DFT-PBEsol run on Pb2SnS2Se (C2) finished: unit cell dimension a = 7.245 Å, unit cell dimension b = 12.55 Å, length of lattice vector c = 4.173 Å, theoretical density = 7.239 g/cm³, average distance from each atom to its closest neighbor = 2.915 Å, mean Se–neighbor distance (6 nearest neighbors) = 2.992 Å
WC run on manganese monophosphide (MnP) (Pnma) finished: total magnetic moment per atom = 0.64 μ_B/atom; vs experiment: saturation moment per atom = 0.6 μB (B31, 2S per Mn from saturation magnetization)
rVV10 run on RuIr (P-6m2), (11-20) surface, 6.8 Å film finished: vacuum work function = 4.90 eV
AM05 run on Ga4AlAs5 (R3m), neutral Ga vacancy (site 4 of 4), 40-atom cell, from the pure elements (remark: doubtful: it includes the strain energy of another functional's geometry) finished: defect formation enthalpy ΔHf = 3.22 eV